Relaxed structures from a DFT study of Ge on Al's site next to interstitial N in AlN (P63mc)

They can include metastable forms, forms that only their symmetry keeps from distorting, and reference structures, such as a clean host or a free molecule. Many lattices were held, and may come from another functional. Learned potentials proposed many of the starting structures, and made any amorphous part.

A supercell with the defect (35 Al, 1 Ge and 37 N atoms, charge -2), relaxed in r2SCAN:
73
Lattice="-7.7678 -2.6908 -4.9789 7.7678 2.6908 -4.9789 4.6607 -8.0725 4.9789" pbc="T T T"
N 1.645 -0.965 -8.332
N -1.533 -0.917 -8.078
Al -3.02 -1.796 -7.402
Al 0.059 -1.596 -7.334
N -1.568 -4.561 -5.553
N 1.555 -4.496 -5.551
N 4.629 -4.398 -5.62
N 3.035 -1.738 -5.614
N 4.668 0.916 -5.555
N -3.106 -1.854 -5.514
N -0.08 -1.931 -5.428
Al 4.644 -6.244 -5.209
Al -3.099 -3.638 -4.966
Al 3.07 -3.539 -5
Al 4.608 -0.867 -4.977
Al 1.438 -0.768 -5.015
Al 6.24 1.793 -4.971
Al 1.599 -6.274 -4.923
Al -0.024 -3.675 -4.929
Al -1.589 -0.93 -4.92
N 4.645 -6.167 -3.348
N -4.672 -6.279 -3.103
N -1.539 -6.302 -3.074
N 7.726 -6.293 -3.104
N -3.095 -3.607 -3.062
N 3.11 -3.586 -3.105
N 6.205 -3.565 -3.056
N 4.66 -0.886 -3.08
N 1.647 -6.266 -3.026
N -0.012 -3.662 -3.04
N 1.53 -1 -2.993
N -1.604 -0.919 -3.039
N 7.772 -0.83 -3.028
Ge 6.11 -7.233 -2.802
Al -3.124 -7.173 -2.516
Al -4.663 -4.491 -2.537
Al -1.56 -4.516 -2.453
Al 1.575 -4.491 -2.464
Al 4.654 -4.481 -2.532
Al -3.135 -1.815 -2.46
Al -0.03 -1.841 -2.512
Al 3.111 -1.808 -2.517
Al 6.227 -1.763 -2.471
Al 9.298 -1.772 -2.469
Al 3.298 -7.241 -2.361
Al 0.075 -7.103 -2.412
Al 7.734 -4.483 -2.443
N 5.094 -7.826 -1.478
N -1.549 -9.86 -0.7
N 4.66 -4.587 -0.63
N -1.582 -4.462 -0.555
N 1.527 -4.47 -0.561
N 10.845 -4.507 -0.613
N 3.168 -1.86 -0.642
N -0.029 -1.816 -0.629
N 2.942 -7.196 -0.456
N -0.056 -7.123 -0.529
N 7.806 -4.479 -0.55
Al 1.576 -0.929 -0.238
Al -0.012 -8.967 -0.133
Al 4.707 -6.454 -0.039
Al -1.6 -6.25 0.025
Al 6.203 -3.668 0.005
Al 3.122 -3.638 -0.019
Al 1.484 -6.25 0.069
Al -0.017 -3.551 0.052
Al 7.915 -6.198 0.221
N 6.407 -7.062 0.348
N 1.483 -6.263 1.951
N 4.553 -6.253 1.984
N 7.966 -6.165 2.134
Al 6.264 -7.144 2.232
Al 3.052 -7.18 2.482

A supercell with the defect (35 Al, 1 Ge and 37 N atoms, charge -2), relaxed in HSE06:
73
Lattice="-7.7678 -2.6908 -4.9789 7.7678 2.6908 -4.9789 4.6607 -8.0725 4.9789" pbc="T T T"
N 1.644 -0.958 -8.332
N -1.532 -0.916 -8.077
Al -3.02 -1.795 -7.402
Al 0.06 -1.595 -7.334
N -1.568 -4.561 -5.553
N 1.555 -4.497 -5.551
N 4.629 -4.398 -5.619
N 3.035 -1.738 -5.615
N 4.669 0.917 -5.555
N -3.106 -1.853 -5.512
N -0.077 -1.931 -5.43
Al 4.643 -6.244 -5.21
Al -3.099 -3.637 -4.966
Al 3.07 -3.538 -5.001
Al 4.607 -0.867 -4.977
Al 1.439 -0.768 -5.015
Al 6.24 1.793 -4.971
Al 1.599 -6.275 -4.923
Al -0.024 -3.675 -4.93
Al -1.586 -0.928 -4.923
N 4.65 -6.171 -3.349
N -4.673 -6.278 -3.103
N -1.539 -6.302 -3.074
N 7.716 -6.299 -3.098
N -3.096 -3.607 -3.062
N 3.11 -3.586 -3.105
N 6.204 -3.565 -3.055
N 4.661 -0.886 -3.08
N 1.647 -6.265 -3.026
N -0.013 -3.662 -3.04
N 1.53 -1 -2.992
N -1.605 -0.919 -3.041
N 7.772 -0.83 -3.028
Ge 6.107 -7.235 -2.805
Al -3.125 -7.172 -2.517
Al -4.664 -4.49 -2.538
Al -1.56 -4.516 -2.453
Al 1.575 -4.49 -2.464
Al 4.653 -4.482 -2.534
Al -3.136 -1.814 -2.461
Al -0.031 -1.841 -2.513
Al 3.112 -1.808 -2.518
Al 6.227 -1.763 -2.471
Al 9.297 -1.773 -2.469
Al 3.299 -7.241 -2.362
Al 0.076 -7.103 -2.411
Al 7.733 -4.484 -2.444
N 5.1 -7.822 -1.478
N -1.549 -9.86 -0.698
N 4.66 -4.587 -0.63
N -1.583 -4.462 -0.554
N 1.526 -4.469 -0.561
N 10.844 -4.508 -0.614
N 3.167 -1.86 -0.642
N -0.03 -1.817 -0.63
N 2.943 -7.194 -0.458
N -0.056 -7.124 -0.527
N 7.805 -4.48 -0.55
Al 1.575 -0.929 -0.239
Al -0.013 -8.967 -0.131
Al 4.708 -6.453 -0.039
Al -1.6 -6.251 0.025
Al 6.203 -3.668 0.005
Al 3.122 -3.638 -0.02
Al 1.485 -6.25 0.069
Al -0.017 -3.551 0.052
Al 7.915 -6.198 0.222
N 6.407 -7.062 0.351
N 1.482 -6.265 1.951
N 4.553 -6.252 1.986
N 7.966 -6.165 2.135
Al 6.263 -7.144 2.233
Al 3.052 -7.18 2.481

A supercell with the defect (35 Al, 1 Ge and 37 N atoms, charge -2), relaxed in PBEsol:
73
Lattice="-7.7678 -2.6908 -4.9789 7.7678 2.6908 -4.9789 4.6607 -8.0725 4.9789" pbc="T T T"
N 1.642 -0.962 -8.336
N -1.532 -0.917 -8.08
Al -3.016 -1.799 -7.4
Al 0.061 -1.601 -7.336
N -1.569 -4.565 -5.553
N 4.627 -4.395 -5.62
N 3.032 -1.736 -5.612
N 4.67 0.918 -5.559
N 1.556 -4.498 -5.55
N -3.104 -1.856 -5.51
N -0.075 -1.935 -5.426
Al 4.643 -6.243 -5.218
Al -3.098 -3.64 -4.963
Al 3.069 -3.537 -5
Al 4.605 -0.865 -4.979
Al 1.439 -0.771 -5.013
Al 6.241 1.792 -4.973
Al 1.601 -6.274 -4.922
Al -0.025 -3.683 -4.928
Al -1.583 -0.927 -4.927
N 4.645 -6.171 -3.351
N -4.674 -6.278 -3.102
N -1.537 -6.302 -3.074
N 7.723 -6.293 -3.107
N -3.095 -3.608 -3.059
N 3.11 -3.588 -3.105
N 6.204 -3.565 -3.051
N 4.662 -0.886 -3.082
N 1.654 -6.268 -3.024
N -0.012 -3.665 -3.038
N 1.531 -0.998 -2.992
N -1.603 -0.918 -3.043
N 7.772 -0.823 -3.024
Ge 6.112 -7.232 -2.799
Al -3.124 -7.17 -2.519
Al -4.666 -4.489 -2.536
Al 1.576 -4.49 -2.462
Al 4.653 -4.485 -2.53
Al -3.137 -1.814 -2.465
Al -0.033 -1.843 -2.518
Al 3.115 -1.808 -2.519
Al 6.227 -1.763 -2.471
Al 9.298 -1.771 -2.468
Al 3.294 -7.239 -2.365
Al 0.076 -7.098 -2.41
Al -1.561 -4.518 -2.45
Al 7.733 -4.485 -2.444
N 5.09 -7.829 -1.473
N -1.549 -9.859 -0.705
N 4.657 -4.591 -0.627
N -1.583 -4.461 -0.55
N 1.524 -4.467 -0.559
N 10.844 -4.509 -0.616
N 3.17 -1.862 -0.643
N -0.03 -1.817 -0.633
N 2.94 -7.192 -0.456
N -0.06 -7.121 -0.526
N 7.808 -4.478 -0.55
Al 1.576 -0.929 -0.247
Al -0.01 -8.965 -0.136
Al 4.704 -6.453 -0.037
Al -1.604 -6.25 0.03
Al 6.202 -3.673 0.004
Al 3.122 -3.638 -0.019
Al 1.479 -6.246 0.071
Al -0.019 -3.549 0.054
Al 7.924 -6.194 0.223
N 6.41 -7.059 0.348
N 1.482 -6.261 1.952
N 4.555 -6.253 1.985
N 7.965 -6.165 2.143
Al 6.266 -7.142 2.239
Al 3.049 -7.181 2.477

A supercell with the defect (35 Al, 1 Ge and 37 N atoms, charge -2), relaxed in RPBE:
73
Lattice="-7.7678 -2.6908 -4.9789 7.7678 2.6908 -4.9789 4.6607 -8.0725 4.9789" pbc="T T T"
N 1.643 -0.97 -8.338
N -1.533 -0.918 -8.082
Al -3.015 -1.8 -7.4
Al 0.061 -1.604 -7.337
N -1.569 -4.567 -5.553
N 4.627 -4.394 -5.621
N 3.031 -1.736 -5.612
N 4.67 0.917 -5.56
N 1.557 -4.498 -5.55
N -3.103 -1.857 -5.509
N -0.075 -1.94 -5.425
Al 4.643 -6.243 -5.219
Al -3.097 -3.64 -4.962
Al 3.069 -3.537 -5
Al 4.604 -0.865 -4.98
Al 1.44 -0.771 -5.012
Al 6.241 1.792 -4.974
Al 1.601 -6.274 -4.922
Al -0.025 -3.686 -4.927
Al -1.581 -0.927 -4.928
N 4.638 -6.166 -3.353
N -4.673 -6.279 -3.102
N -1.538 -6.303 -3.075
N 7.731 -6.288 -3.108
N -3.094 -3.608 -3.058
N 3.109 -3.586 -3.104
N 6.203 -3.565 -3.05
N 4.661 -0.886 -3.082
N 1.653 -6.268 -3.024
N -0.013 -3.667 -3.037
N 1.531 -0.998 -2.991
N -1.602 -0.918 -3.043
N 7.771 -0.823 -3.024
Ge 6.114 -7.231 -2.8
Al -3.124 -7.17 -2.519
Al -4.665 -4.491 -2.535
Al 1.576 -4.49 -2.462
Al 4.651 -4.483 -2.529
Al -3.134 -1.814 -2.466
Al -0.032 -1.844 -2.519
Al 3.115 -1.808 -2.519
Al 6.227 -1.762 -2.471
Al 9.298 -1.77 -2.467
Al 3.291 -7.238 -2.365
Al 0.075 -7.096 -2.41
Al -1.561 -4.519 -2.449
Al 7.733 -4.483 -2.443
N 5.086 -7.831 -1.472
N -1.548 -9.859 -0.704
N 4.656 -4.592 -0.627
N 1.524 -4.466 -0.559
N 10.843 -4.51 -0.616
N 3.172 -1.862 -0.643
N -0.03 -1.817 -0.634
N 2.935 -7.19 -0.455
N -0.062 -7.119 -0.525
N -1.584 -4.46 -0.55
N 7.808 -4.478 -0.55
Al 1.576 -0.93 -0.249
Al -0.008 -8.964 -0.138
Al 4.704 -6.452 -0.036
Al -1.605 -6.249 0.03
Al 6.201 -3.674 0.004
Al 3.122 -3.638 -0.019
Al 1.477 -6.244 0.072
Al -0.019 -3.549 0.054
Al 7.927 -6.193 0.223
N 6.414 -7.057 0.342
N 1.481 -6.26 1.954
N 4.555 -6.253 1.986
N 7.966 -6.164 2.146
Al 6.267 -7.142 2.237
Al 3.049 -7.181 2.477
